Computed values

Within rVV10, alpha-tetrathiafulvalene (C6H4S4) (P21/c) (remark: without LO-TO splitting) is found to have a top zone-centre optical mode of 3140 cm-1.

Within HSE06 hybrid DFT, chromium silver sulfide (Cr2AgS4) (No. 227) (all spins aligned parallel) is found to have a net spin moment of 0.77 Bohr magnetons per atom.

Within TASK, GeSeTe (P1) (remark: doubtful) is found to have an orientationally averaged effective hole mass (harmonic average) of 0.658 mₑ.

Within PET-OMat-S (machine-learned potential), Ti2Fe2RhPtAl2 (No. 115) is found to have an atomic volume of 13.5 Å^3/atom.

Within rev-vdW-DF2, Sb2Sc2Se3Te3 (No. 160) ((0001) plane strained biaxially by -1.5%) is found to have an elastic strain energy of 3.777 meV/atom and an average in-plane stress (tensile positive) of -1.419 GPa.

Within PET-MAD-S 1.6 (machine-learned potential), silver gold indium antimonide (AgAu5In4Sb4) (No. 2) (at 1.5 gigapascals) is found to have an atomic volume of 23.7 Å^3/atom.

Nb4Co3 (P6/mmm) was studied in r2SCAN+rVV10, where its electronic DOS in a window of about ±0.2 eV centered on the Fermi energy equals 0.901 states/eV per atom.

Within r2SCAN+D3(BJ), HfZrSeO5 (No. 6) (ε_[010] = -1.5%, uniaxial) is found to have an average electron effective mass of 0.55 mₑ.

Ca2LuCo7P3 (I-4m2) was studied in MACE-MPA-0 (machine-learned potential), where its polycrystalline shear modulus in the Voigt-Reuss-Hill approximation equals 48.45 GPa, its E_Hill equals 129.6 GPa, its elastic modulus C11 equals 193.4 GPa, its elastic modulus C12 equals 91.60 GPa, its elastic modulus C13 equals 109.8 GPa and its elastic modulus C33 equals 184.3 GPa.

Within DFT (PBEsol), MgZnAsH (No. 166) is found to have an orientationally averaged effective hole mass (harmonic average) of 0.715 mₑ.

Ba2I3Br (P-3m1) was studied in SevenNet-0 (machine-learned potential), where its lowest ω_opt(Γ) (< 0 if imaginary) equals 16.32 cm-1.

calcium tin fluoride (Ca3SnF2) (No. 63) (at 1 gigapascals) was studied in GW (G0W0@PBEsol), where its strong-absorption onset (α = 10 μm⁻¹) equals 2.115 eV, its optical reflectivity at a wavelength of 589 nm equals 41.87 %, its RI at 589 nm equals 4.629, its imaginary refractive index (589 nm) equals 0.412, its RI at 193 nm equals 1.021 and its imaginary refractive index (193 nm) equals 1.421.

Within DFT (PBEsol), Fe2IrAl3 intermetallic (No. 123) is found to have an electronic DOS in a window of about ±0.2 eV centered on the Fermi energy of 0.688 states/eV per atom, a spin polarisation near the Fermi level of -63.15 % and a max. atomic spin moment ms of 0.614 μB.

Within r2SCAN+rVV10, tin bromide (SnBr2) (No. 164) is found to have an elastic modulus C33 of 18.69 GPa, an elastic modulus C44 of 6.95 GPa and a polycrystalline Poisson's ratio ν (Hill average) of 0.299.

Within rev-vdW-DF2, WRe2S4Se2 (No. 187) is found to have an E_form of -0.43 eV per atom.

Within DFT (PBEsol), TiPd3Au2 intermetallic (No. 65) is found to have an atomic volume of 15.3 Å^3/atom.